Computed values

RhAsSe (P213), +1.5% biaxial strain in the (111) plane | MN12-SX | theoretical electronic band gap: 1.70 eV
AgTe2Y (R3m) | vdW-DF-cx | arithmetic mean of the Voigt and Reuss shear moduli: 6.96 GPa | Young's modulus E in the Hill approximation: 19.50 GPa | stiffness matrix element C11: 45.67 GPa | stiffness matrix element C12: 32.87 GPa | stiffness matrix element C13: 23.63 GPa
Sc2SeSn (R-3m) | LDA | Debye temperature (elastic): 226.0 K
AgAl2B6 (P6/mmm) | TM | formation energy: 0.16 eV/atom
CoZr3 (Cmcm), applied [010]–[001] shear of +2.25% | EAM (force field) (remark: doubtful: it relaxed to a cell whose proportions differ from the given one's by over 8%) | E(ε) − E(0): 1.572 meV/atom | σ_shear: 1.145 GPa
RhSbSe (P213) | r²SCAN+rVV10 | theoretical minimum direct band gap: 1.218 eV
Mo3N (R-3c) | PBEsol | V/N: 12.9 Å³/atom
Al2Se3SrTe (Aem2) | r2SCAN | incompressibility: 31 GPa
Ge2S2SeTe (Cm) | LDA | frequency of the highest optical mode at Γ in the computed cell: 394.5 cm⁻¹
AsBrTe (P63mc), at the lattice parameters of TeAsCl | MACE-MPA-0+D3(BJ) (machine-learned potential) (remark: without LO-TO splitting) | highest optical phonon frequency at Γ: 239 cm⁻¹
Ga2AlP2Sb (P3m1) | PBEsol | arithmetic mean of the Voigt and Reuss shear moduli: 38.72 GPa | Young's modulus E in the Hill approximation: 98.18 GPa | stiffness matrix element C11: 126.6 GPa | stiffness matrix element C12: 46.57 GPa | stiffness matrix element C13: 36.38 GPa | stiffness matrix element C33: 142.6 GPa
GaRuY (P-62m) | MS0 | formation energy: -0.54 eV/atom
Cd3S2Se2Zn (R3m) | LDA | formation energy: -0.63 eV/atom
Ti3Ag5 (Amm2) | PBEsol+DMFT | largest screened d-shell local moment in the paramagnetic phase: 1.101 Bohr magnetons | largest instantaneous d-shell moment m_inst: 1.915 Bohr magnetons | quasiparticle mass renormalization: 1.927
Pd3Se5W (R3) | r2SCAN (remark: without LO-TO splitting) | highest optical phonon frequency at Γ: 248 cm⁻¹
Cd3MgS3Se (R3m) | PET-OMat-S (machine-learned potential) | formation energy: -0.82 eV/atom
As2Fe3 (P-3m1) | PBEsol | V/N: 12.7 Å³/atom
AgSbSn (Amm2) | r2SCAN | density: 7.899 g/cm^3 | mean distance to the closest neighbouring atom: 3.058 Å | lattice parameter a: 3.058 Å | length of lattice vector b: 4.084 Å | lattice constant c: 11.73 Å | Sb-site bond length averaged over the 11 nearest neighbours: 3.307 Å
HfHgLaP3 (P21/m) | r²SCAN-L | DOS within ~0.4 eV of EF: 0.192 states/eV per atom
Al2AsB2N3 (Cmm2) | r2SCAN | density: 3.870 g/cm^3 | mean distance to the closest neighbouring atom: 1.765 Å | lattice parameter a: 6.056 Å | length of lattice vector b: 6.086 Å | lattice constant c: 4.482 Å | B-site bond length averaged over the 4 nearest neighbours: 1.792 Å
OPb2SSr6 (Fm-3m) | SOGGA11 | formation energy: -1.18 eV/atom
BaLaGa4 (P6/mmm) | HSE06 | V/N: 26.5 Å³/atom
PV (P63/mmc), initial structure: wurtzite | r2SCAN | ab-plane ρ × λ: 21.40 10⁻¹⁶ Ω m² | ρλ along the c-axis: 9.742 10⁻¹⁶ Ω m² | energy relative to the NiAs-type phase: 344.1 meV/atom
C2SiTa3 (P63/mmc) | PBEsol | V/N: 12.6 Å³/atom
Al2InN5Sc2 (R3m) | HSE06 | theoretical electronic band gap: 1.96 eV
RbK5P2 (P3m1), +0.75% biaxial strain in the (0001) plane | PBEsol | E(ε) − E(0): 0.452 meV/atom | direction-averaged in-plane stress σip (positive for tension): 0.272 GPa
Al2AsP (Pmc21), 2 GPa | PET-MAD-S 1.6 (machine-learned potential) | directionally averaged lattice thermal conductivity κL at room temperature: 55.45 W/(m·K) | average κL at room temperature (isotopically pure): 55.45 W/(m·K)
KMgN3O6 (R3) | LDA (remark: doubtful: it includes the strain energy of another functional's geometry) | formation energy: -1.24 eV/atom
c-BN, uniaxially strained by +3.6% along [001] | HSE06 | lowest zone-center optical phonon frequency (negative if imaginary): 1030 cm⁻¹
ClSSrTl (R3m) | PBEsol | incompressibility: 21 GPa
GeTaTi2 (Fm-3m), at the lattice parameters of Ti2TaSn | HSE06 | theoretical electronic band gap: 0.00 eV
LiNO2 (Amm2) | HSE06 (remark: doubtful: it relaxed to a cell whose proportions differ from the given one's by over 8%) | theoretical electronic band gap: 3.04 eV